{"formula": "In2Ga2SeS3", "case": "nanosheet", "xc": "PBEsol", "energy of mixing from InGaS2 and InGaSe2 as such sheets [meV/atom]": 9.480}